compound	space group	functional	remark	result
tetragonal yttrium rhodium palladium boride (YRhPd2B)	P4/mmm	r2SCAN	metallic, and in good metals electrons carry most of the heat	bulk/shear modulus ratio 6.64; v_l 4.72 km s⁻¹; transverse acoustic velocity 1.67 km s⁻¹; average elastic wave velocity v_m 1.90 km s⁻¹; Θ_D 228 K; theoretical minimum κ_L 0.73 W/m·K
monoclinic Mg8Ir2Ga intermetallic	C2/m	r2SCAN	-	bare plasma frequency ω_pl 3.81 eV; rms electron group velocity at E_F 5.86 ×10⁵ m/s; product of resistivity and mean free path 21.4 ×10⁻¹⁶ Ω m²; min. plasma freq. 3.24 eV; largest principal value of ω_p 4.08 eV; ρλ product along the best axis 19.1 ×10⁻¹⁶ Ω m²
cubic Mg3Rh2Ga intermetallic	Fd-3m	r2SCAN	-	real part of the relative permittivity at 633 nm -3.5; imaginary permittivity ε″ at 633 nm 19
rhombohedral potassium bismuth plutonium sulfide (K3Bi3PuS8)	R-3m	r2SCAN+rVV10	-	electron eff. mass (ab plane) 16 mₑ; electron m* (∥ c) 7.2 mₑ